According to PBE0-D3(BJ)/SMD//B3LYP-D4 with no outer waters, the aqueous conversion of [CuI(H2O)4]⁺ (square pyramidal, doublet) to [CuI(H2O)5]⁺ (octahedral, doublet) (balanced by liquid water) (remark: not checked against measurements) has a standard Gibbs energy change at 25 °C of 4.8 kJ/mol. At the RPBE ΔSCF on r²SCAN+rVV10 geometries level, a Cl atom (bonded to Ga, and to Ir of the surface; one of 2 alike) of intact adsorbed GaCl3 on adsorbate-free Ir(111) (coverage 0.98 per nm²) (remark: its lab check passed, but had no case like this; at best metastable, as a reacted form is lower) shows a core-level Cl 2p3/2 binding energy (from the Fermi level, calibrated to one measured line) of 198.12 eV. According to transition-state theory on ωB97M-V//r²SCAN+rVV10, bis(dimethylamino)dimethylsilane adsorbed on amorphous HfO2 film surface with an areal OH density of 6.7/nm² (1.19 nm² cell, gas at 10 Pa) (remark: not checked against measurements; one patch of a glass that a learned potential made) has a log10 of the equilibrium fractional coverage by the intact molecule, ignoring reactions (250 °C) of -3.5. According to HSE06, a substitutional Mn impurity (Mn_Si) in Si (in its lowest form at each charge) has a transition level above the valence band top at a hydrostatic volume change of -1.5% (-1/-2) of 1.005 eV, a transition level above the valence band top at a hydrostatic volume change of +1.5% (-1/-2) of 0.984 eV and a transition level above the valence band top at +1% strain under uniaxial stress along [110] in the most favourable orientation (-1/-2) of 0.987 eV. At the HSE06 (partly with r²SCAN force constants) + T-matrix and Boltzmann transport level, a substitutional H impurity at the O site (H_O) in α-Al2O3 (#167) (charge +1, no free-carrier scattering, 1e20 defects/cm³, averaged over directions) (remark: the same calculation in r2SCAN missed its lab check on dopants that give free carriers; the defect's scattering is probably a little low) shows a lattice thermal conductivity at 300 K (free paths limited by boundaries to 20 nm) of 11.9 W/(m K), a lattice thermal conductivity at 300 K (free paths limited by boundaries to 100 nm) of 19.6 W/(m K) and a lattice thermal conductivity at 300 K (free paths limited by boundaries to 1000 nm) of 28.8 W/(m K). According to ωB97X-D3(BJ), the transition state of the gas-phase ligand exchange NbH3Cp2 + Al(CH3)3 → NbH2(CH3)Cp2 + AlH(CH3)2 (singlet path) has a Al-H distance (forming bond) of 1.63 Å and a Al-H Mayer bond order (forming bond) of 0.58. At the PBEsol ΔSCF on r²SCAN+rVV10 geometries level, a Ga atom (bonded to 3 C, and to O of the surface) of intact adsorbed GaEt3 on am-InGaZnO4 with a surface OH concentration of 6.9 per nm² (coverage 0.86 per nm²) (remark: its lab check passed, but had no case like this; one small patch, and a learned potential made the glass; the surface is metastable, as it has a lower form) shows a core-level Ga 2p3/2 binding-energy shift (relative to the substrate's own line) of -0.85 eV. At the B2GP-PLYP-D3(BJ)//ωB97X-D3(BJ) level, dissociative electron capture by Ga(O2CH)2 in the gas phase giving Ga(O2CH) + O2CH⁻ (remark: not checked against measurements) shows a thermochemical threshold energy at 0 K of -1.08 eV. According to rev-vdW-DF2, the band of the rock of CH2 bonded to C and Si (mixed with the bend of NH bonded to two Si; rock of CH2 bonded to two C; the lower in wavenumber of 2 such; one mode per cell) at the reacting site after the step N-H* + Si(nPr)Cl3 → N-Si(nPr)Cl2* + HCl on β-Si3N4(0001) (NH2: 6.0 nm⁻², NH: 6.0 nm⁻²) (1.5 nm² cell) (remark: not checked against measurements; the product may have lower forms; less sure, as it couples to atoms that were held) has an infrared intensity (per cell, field normal to the surface) of 4.9 km/mol. At the r2SCAN level, the H interstitial complexed with the F interstitial (H_i–F_i) in alpha-quartz SiO2 (charge 0, C1 symmetry, local vibrational mode: the highest of 3, mainly a stretch of O-H) shows an isotope shift of the harmonic wavenumber (D in place of the defect's H) of -997.7 cm-1, a harmonic H/D wavenumber ratio (D in place of the defect's H) of 1.373 and an isotope shift of the harmonic wavenumber (¹⁸O in place of ¹⁶O at an O 0.97 Å from the defect's H) of -12.0 cm-1. At the CCSD(T)//ωB97X-D3(BJ) level, the gas-phase dissociative ionization e⁻ + In(NMe2)2 → In(NMe2) + NMe2⁺ + 2 e⁻ (remark: not checked against measurements; a ground state's spin is unsure; the ion is taken intact, though it has a lower isomer) shows a thermochemical threshold energy at 0 K of 9.59 eV. At the HSE06 (partly with r²SCAN force constants) + T-matrix and Boltzmann transport level, a substitutional Ga impurity at the Zr site (Ga_Zr) in monoclinic ZrO2 (#14) (charge -1, no free-carrier scattering, averaged over directions) (remark: the same calculation in r2SCAN missed its lab check on dopants that give free carriers; the defect's scattering is probably a little low; the host's anharmonic force constants fit less well than usual) shows a threshold defect concentration (lowering the lattice thermal conductivity at 300 K by 10%) of 6.5e+19 cm⁻³. At the HSE06 on r²SCAN geometries level, an In atom (bonded to 5 O and 1 H; to 5 O without the defect; 1.93 Å from the defect) at interstitial H (charge -1; as H on metal; nearest metals Zn at 1.8 Å, In at 1.9 Å, Zn at 2.0 Å, Zn at 3.0 Å and In at 3.1 Å) in amorphous oxide of In and Zn in the atomic ratio 1:1 (remark: such values missed their lab check, which had only other elements; a learned potential made the glass; it may ionize in a larger cell; usually not the lowest form at this charge) shows a quadrupole coupling C_Q of ¹¹⁵In of -133 MHz. According to rev-vdW-DF2, cyclo-CH2CH2CH2CH2CH2CH2 adsorbed on Ru(10-15) (remark: this method missed its lab check on binding energies) has a harmonic free energy of adsorption at 10 Pa (200 °C) of 0.28 eV, a harmonic free energy of adsorption at 10 Pa (300 °C) of 0.51 eV and a harmonic free energy of adsorption at 10 Pa (400 °C) of 0.74 eV. According to r²SCAN+rVV10, hexafluoroacetylacetone (enol) adsorbed on bare rutile TiO2(110) (coverage 0.87 per nm², intact) (remark: at best metastable, as a reacted form is lower in r2SCAN+rVV10) has a deformation energy of the surface of 2.50 eV, a deformation energy of the adsorbate of 3.13 eV, an interaction energy of the deformed adsorbate and surface of -7.38 eV and a nonlocal dispersion term of the adsorption energy of -0.71 eV. According to transition-state theory on optB88-vdW//r²SCAN+rVV10, bis(ethylcyclopentadienyl)ruthenium adsorbed on a full inhibitor layer of acetic acid (bound by AcOH → C2H3O2* + ½ H2; 7.4 per nm²) on bare W(110) (1.48 nm² cell, gas at 10 Pa) (remark: not checked against measurements; with estimated vibrations) has a log10 of the equilibrium fractional coverage by the intact molecule, ignoring reactions (250 °C) of -8.1.